Computed values

Crystal & Case & Functional & Remark & Electronic energy of TS3 (In-As bond cleavage) relative to the separated reactants [kJ/mol] \\
\hline
the aqueous cleavage of the In-As bond of In(OH)2(H2O)-AsH2 (a cluster model of InAs) by HF & 3 further explicit waters, etchant at 1 mol/L, a path on which the metal first binds the new group & ωB97M-V/SMD//B3LYP-D4 & this method missed its lab check; includes the metal's uptake of water; the metal may hold too few waters & -38.7 \\